Compound  Symmetry  System  Functional  Remark  Result
Fe3Al5  P4/mmm, no. 123  neutral iron vacancy (site 1 of 2), calculated in a cell of 32 atoms  LDA  doubtful  electronic DOS in a window of about ±0.4 eV centered on the Fermi energy 0.846 states/eV per atom; M_tot per cell 0.000 μ_B; highest spin magnetic moment among all atomic sites 0.000 μ_B
γ-TiAl  P4/mmm  Mg substituting for Al, 25% Mg  OFR2  -  electronic DOS in a window of about ±0.4 eV centered on the Fermi energy 0.933 states/eV per atom
RhZn7  Fm-3m, no. 225  neutral zinc vacancy (next to 2 Rh and 10 Zn), calculated in a cell of 32 atoms  PBEsol  -  electronic DOS in a window of about ±0.4 eV centered on the Fermi energy 0.360 states/eV per atom
HfZr3MoC5  R3m, no. 160  -  r²SCAN  -  electronic DOS in a window of about ±0.4 eV centered on the Fermi energy 0.218 states/eV per atom